Q: What does rev-vdW-DF2 give for the band of the antisymmetric Si-Cl stretch of Cl bonded to Si (the lower in wavenumber of 2 such; one mode per cell) at the reacting site after the step O-H* + SiCl4 → O-SiCl3* + HCl on a-SiO2 (4.1 OH/nm²) (1.5 nm² supercell) (remark: one small patch, and a learned potential made the glass; the product may have lower forms)?
A: The average length of the stretching bonds is 2.049 angstrom.